First-principles data

* orthorhombic CuS2Y in P212121: r²SCAN + spin-orbit coupling (remark: The undoped crystal's own electrons and holes change the coefficient by 10 μV/K or more up to 10¹⁸ per cm³ at 900 K, and the second set's often at heavier doping and lower temperature too. Those values hang on the gap, and on giving electrons and holes the same relaxation time. r2SCAN usually makes a gap too narrow. HSE06 gives these bands a gap of 2.10 eV) ratio of a-axis electrical conductivity to relaxation time at 900 K without doping 0.0031 ×10¹⁸ per Ω m s, undoped electrical conductivity over relaxation time along the b axis at 900 K 0.0019 ×10¹⁸ per Ω m s, relaxation-time-normalized electrical conductivity of the undoped crystal parallel to the c axis at 900 K 0.0013 ×10¹⁸ per Ω m s
* CaRuO4 in P-1, at 300 K: r2SCAN meta-GGA frequency at which the normalised accumulated lattice thermal conductivity reaches 50% 67 1/cm, frequency at which the normalised accumulated lattice thermal conductivity reaches 90% 224 1/cm
* alpha-GeS, electron transport: PBEsol on HSE06 bands + spin-orbit coupling total DOS mass m_d* at room temperature 1.5 m0, band-edge effective density of states at room temperature 4.4 ×10¹⁹ per cm³, S (model, 1e18 cm⁻³, 300 K) -510 uV/K, calculated maximum power factor S²σ at room temperature 12 μW/(cm K²), optical dielectric constant 10.8, static relative permittivity 18.7
* hexagonal AsCuSr in P63/mmc, at 600 K: r2SCAN meta-GGA frequency at which the normalised accumulated lattice thermal conductivity reaches 50% 65 1/cm, frequency at which the normalised accumulated lattice thermal conductivity reaches 90% 124 1/cm